Computed values

Formula & Symmetry & System & Functional & Remark & Result & experiment \\
\hline
crystalline Si$_3$Ge (P-4m2) with 3.8×10²⁰ cm⁻³ of As impurities at 3.12% Ge-site occupancy & - & long-range-ordered alloy, regularly spaced neutral dopants, constrained to the pristine r2SCAN cell, no SO coupling & TASK on r2SCAN geometries & not checked against measurements & energy of the conduction valley at 0.33 of the way from Γ to Z relative to the band edge (undoped host) 0.254 eV; change on doping in the energy of the conduction valley at 0.33 of the way from Γ to Z relative to the band edge 0.058 eV & - \\
gaseous HfHF & - & name: fluorohydridohafnium & ωB97X-D3(BJ) & - & d(Hf–H) 1.847 Å; d(Hf–F) 1.890 Å; fluorine–hafnium–hydrogen angle 122 ° & - \\
regular Si-Si bonding site near the interface of Si(001) with SiO$_2$ & - & 1.6 Å into the Si from interface 2, at a site bonded to 1 O + 3 Si, Fermi level at the VBM of Si & HISS & one site in one model; not checked against measurements & formation energy relative to the as-built neutral site at charge 0 0.00 eV & - \\
reactant complex of the gas-phase abstraction Ru(C6H6)(chd) + CH3 → Ru(cyclo[CH2CHCHCHCHCH])(C6H6) + CH4 & - & doublet; chd: 1,3-cyclohexadiene & ωB97M-V//ωB97X-D3(BJ) & not checked against measurements & enthalpy at 298 K with respect to the infinitely separated reactants -4.4 kJ mol⁻¹ & - \\
amorphous Si$_3$N$_4$ with surface densities of 4.3 NH$_2$ and 4.3 NH per nm² & - & reaction RuO4 → RuO4* (in which the surface's Si-N bond parts) at a full inhibitor layer of pivalic acid (bound by tBuCOOH + NH2* → C5H9O2* + NH3; 3.4 per nm²), less one molecule per cell,, A = 1.16 nm², P = 10 Pa & transition-state theory on rev-vdW-DF2//r2SCAN+rVV10 & not checked against measurements; from a constrained structure, not a true saddle; its edge-sharing tetrahedra may be unusually reactive; one patch of a glass that a learned potential made; the final products' energy is unknown; the slab has a lower form; with estimated vibrations & log10 of the net rate per site in s⁻¹ at 150 °C, for this reaction in the absence of competing ones -70.7; log10 of the net rate per site in s⁻¹ at 250 °C, for this reaction in the absence of competing ones -57.0; log10 of the net rate per site in s⁻¹ at 350 °C, for this reaction in the absence of competing ones -47.7 & - \\
S at the Σ9 (114)[1-10] symmetric tilt grain boundary in fcc Cu & - & one solute atom per 1.08 nm² & PBEsol & the same calculation in r2SCAN missed its lab check & E$_{seg}$,min (from a bulk Cu substitutional site, negative if bound) -0.49 eV & - \\
wz-Al$_{0.67}$Sc$_{0.33}$N with a cation-site Lu concentration of 2.08% & - & single-domain, fully relaxed Al$_{31}$Sc$_{16}$LuN$_{48}$ supercell, one special quasi-random structure & HSE06 & not checked against measurements & piezoelectric stress coefficient e$_{33}$ 2.56 C m⁻²; piezoelectric stress coefficient e$_{31}$ -0.72 C m⁻²; piezoelectric stress coefficient e$_{15}$ -0.23 C m⁻²; e31,f piezoelectric coefficient of a substrate-clamped film -2.42 C m⁻² & - \\
an antiparallel bilayer of SnS2 on GaSe midway between AbbA BaC and AbbA CbA stacking & - & sites lettered from the bottom, anions in capitals, strained to a common lattice & optB86b-vdW & not checked against measurements & potential step ΔV (upper minus lower vacuum) -112.4 mV & - \\
NiSi$_2$ & Fm$\bar{3}$m & (2 1 1) face & optB88-vdW//rev-vdW-DF2 & not checked against measurements & WF 5.0 eV & NiSi2 (Fm-3m): work function 5.03 eV \\
unsupported 8-cation-layer slab model of the (110) surface of cubic fluorite CeO$_2$ (Fm-3m) & - & 42 Å² surface cell, 4 H$_2$O added to each of the top and bottom faces & one-shot HSE06 on r2SCAN+rVV10 orbitals and geometries & not checked against measurements; sensitive to the arrangement of H; one-shot gaps come out too wide in this compound; the k-mesh can miss a band edge & depth of the bulk conduction band minimum below the mean vacuum level of the two faces 2.77 eV & - \\
3C-SiC & F-43m & Co on C's site & r2SCAN with HSE06 band edges & a further charge may be stable; this method missed its lab check & maximum stable charge state 2 e; minimum stable charge q$_{min}$ 0.00 e & - \\
gaseous SnCl(OMe) & - & name: chloro(methoxo)tin & ωB97X-D3(BJ) & - & d(Sn–Cl) 2.374 Å; d(Sn–O) 1.952 Å; chlorine–tin–oxygen angle 98 ° & - \\
amorphous SiO$_2$ surface with an OH density of 4.1 nm⁻² & - & reaction O-H* + Hf(OtBu)4 → O-Hf(OtBu)3* + tBuOH (Hf(OtBu)4 = tetrakis(tert-butoxo)hafnium) at a full inhibitor layer of acetic acid (bound by AcOH + OH* → C2H3O2* + H2O; 3.4 per nm²), A = 1.45 nm², P = 10 Pa & transition-state theory on optB88-vdW//r2SCAN+rVV10 & not checked against measurements; an unconfirmed saddle; one patch of a glass that a learned potential made; the separated products may be too high; the slab has a lower form; with estimated vibrations & log10 of the net rate per site in s⁻¹ at 150 °C, for this reaction in the absence of competing ones 3.2; log10 of the net rate per site in s⁻¹ at 250 °C, for this reaction in the absence of competing ones 1.7; log10 of the net rate per site in s⁻¹ at 350 °C, for this reaction in the absence of competing ones 0.5 & - \\
monoclinic HfO$_2$ & P2$_1$/c & point defect F$_\text{O}$, q = -1, 3-fold coordinated O site, host O–Hf bond lengths 2.04–2.14 Å & r2SCAN & - & Bader effective charge of an individual Hf atom at a distance of 4.5 Å from the defect center 2.49 e; Bader effective charge of an individual Hf atom at a distance of 4.8 Å from the defect center 2.60 e; Bader effective charge of an individual Hf atom at a distance of 5.3 Å from the defect center 2.46 e; Bader effective charge of an individual O atom at a distance of 5.5 Å from the defect center -1.36 e & - \\
clean (0001)-oriented α-Al$_2$O$_3$ surface & - & O atom (in C2F3O2; bonded to C; accepting an H bond from O) of reacted CF3COOH (split into C2F3O2 (on Al) and H (on O)), at a coverage of 0.73/nm² & PBEsol ΔSCF on r2SCAN+rVV10 geometries & its lab check passed, but had no case like this; other products may be lower; less sure, as electrons probably drifted into a level that the hole pulls down & BE(O 1s) relative to E$_{vac}$ of the surface prior to adsorption (single-line experimental calibration) 537.41 eV; E$_B$(O 1s) − E$_B$(substrate O 1s) 1.94 eV & - \\
N on O's site in amorphous In-Ga-Zn oxide (In:Ga:Zn = 3:2:1) & - & mean over 3 sites with 2 In + 2 Ga around the replaced O & HSE06 & a learned potential made the glass; not checked against measurements, and a related check on crystals missed; a single hole may be bound too weakly & charge-state transition level (-/0) under the CBM 1.11 eV; acceptor ionization energy (-/0) 1.32 eV & - \\
gaseous RuO2 & - & name: ruthenium dioxide & ωB97M-V//ωB97X-D3(BJ) & - & electronic energy of the triplet state with respect to the singlet state 0.65 eV & - \\
H(ads) on the (Al,Sc)-terminated (111) face of Al$_3$Sc & - & 1.1 H/nm², most stable site & r2SCAN+rVV10 on rescaled rev-vdW-DF2 geometries & the same calculation in rev-vdW-DF2 missed its lab check on pure metals & E$_{ad}$ of H with μ_H = ½ E(H$_2$) (gas-phase molecule, E$_{ad}$ < 0 exothermic) -0.53 eV & - \\
amorphous TiO$_2$ surface with an OH density of 4.1 nm⁻² & - & MoCl5 adsorbed on a full inhibitor layer of butanethiol (bound by BuSH + OH* → C4H9S* + H2O; 2.7 per nm²), less one molecule per cell,, A = 1.46 nm², P = 10 Pa & transition-state theory on HSE06-D3(BJ)//r2SCAN+rVV10 & not checked against measurements; one patch of a glass that a learned potential made; with estimated vibrations & base-10 logarithm of the equilibrium fractional coverage of the intact adsorbate at 400 °C, without reactions -0.6 & - \\
CH$_2$NH$_2$–CH$_2$NH$_2$ bond cleavage in gas-phase H$_2$NCH$_2$CH$_2$NH$_2$ & - & parent molecule: ethylenediamine & ωB97M-V//ωB97X-D3(BJ) & not checked against measurements & D_0 3.15 eV & - \\
GaAs & - & point defect Cr$_\text{Ga}$ & DD-RSH-CAM & may be too deep; this method missed its lab check on levels & ZPL position for electron capture by a center of charge 0 1.09 eV; lattice reorganization energy λ (e⁻ capture, initial q = 0) 0.17 eV; mean phonon energy ħω for electron capture at q = 0 24 meV; Huang–Rhys factor (lower bound) for electron capture in the 0 charge state 7.0; classical nonradiative multiphonon (NMP) barrier for electron capture in charge state 0 1.27 eV; PL band maximum ħω_max for radiative capture of a CBM electron in charge state 0 0.92 eV & - \\
single gas-phase pair of neutral Zr and Mo atoms & - & lowest electronic state found, head-on collision, vs. center-of-mass energy & scalar-relativistic MP2 & not checked against measurements; far from CCSD(T), as second order isn't enough & apsis of the collision at 1 eV 1.588 Å; apsis of the collision at 3 eV 1.553 Å; apsis of the collision at 10 eV 1.470 Å; apsis of the collision at 30 eV 1.329 Å & - \\
Si & - & Ge$_\text{Si}$–C$_\text{i}$ complex, charge -1, spin 1/2, about Cs symmetry, nucleus: Si with 4 Si at 2.36 to 2.43 Å, 5.72 Å from the atom with the most spin & HSE06 & - & Voronoi spin population of the atom 0.038 electrons; spin-up minus spin-down s occupation in the atom's PAW sphere 0.008 electrons; site-projected net spin of p character (PAW sphere) 0.012 electrons & - \\
the gas-phase dissociative electron attachment e⁻ + Ag(allyl) → Ag + allyl⁻ & - & - & PBE0-D3(BJ)//ωB97X-D3(BJ) & not checked against measurements & thermodynamic threshold energy at 0 K 0.74 eV & - \\
hydrogen loss from EtCp on Ru(10$\bar{1}$1) (EtCp_ad → cyclo[C(CHCH$_3$)CHCHCHCH]_ad + H_ad) & - & - & optB88-vdW//rev-vdW-DF2 & the same calculation in rev-vdW-DF2 missed its lab check & intrinsic activation energy of the surface step, from the adsorbed reactant 0.07 eV & - \\
the gas-phase dissociation NiF3 → NiF2 + F & - & - & ωB97M-V//ωB97X-D3(BJ) & not checked against measurements & D_0 1.80 eV & - \\
electron-impact cracking of AsHI gas to AsH⁺ + I + 2e⁻ & - & - & CCSD(T)//ωB97X-D3(BJ) & not checked against measurements & thermodynamic threshold energy at 0 K 11.49 eV & - \\
the reaction iPr-dad* → 2 CH3CH(CH3)NCH* on Si-terminated CoSi2(111) & - & iPr-dad: 1,4-diisopropyl-1,4-diazabutadiene & optB88-vdW//rev-vdW-DF2 & the same calculation in rev-vdW-DF2 missed its lab check & intrinsic activation energy of the surface step, from the adsorbed reactant 1.02 eV; E$_{TS}$ relative to the gas-phase reactant -1.53 eV & - \\
amorphous In-Ga-Zn-O (In:Ga:Zn = 2:1:1) & - & O atom (bonded to 4 In at 2.14 to 2.42 Å), pristine, quenched model 6 & r2SCAN with semicore states & such values missed their lab check; a learned potential made the glass & nuclear quadrupole coupling constant C_Q of ¹⁷O -3.10 MHz & - \\
gas-phase reaction In(NMe2)3 → InH(NMe2)2 + MeN=CH2 & - & - & transition-state theory on PBE0-D3(BJ) & not checked against measurements & log10 of the first-order rate coefficient at the high-pressure limit, in s⁻¹, at 200 °C -4.4; log10 of the first-order rate coefficient at the high-pressure limit, in s⁻¹, at 300 °C -1.3; log10 of the first-order rate coefficient at the high-pressure limit, in s⁻¹, at 400 °C 0.9 & - \\
a-Ta$_2$O$_5$ with chemisorbed Ru(EtCp) (OH: 4.7 nm⁻², bound through O, formed from Ru(EtCp)2 + O-H* with EtCpH released) & - & reaction Ru(EtCp)* + H2 → RuH* + EtCpH, surface cell area 1.27 nm² & r2SCAN+rVV10 & not checked against measurements; one patch of a glass that a learned potential made; other bonds change too; the slab has a lower form & energy change of reaction from isolated reactants to adsorbed products 0.19 eV & - \\
reaction CCl$_2$Br(g) → CCl$_2$(g) + Br(g) & - & - & PBE0-D3(BJ)//ωB97X-D3(BJ) & not checked against measurements & D_0 2.46 eV & - \\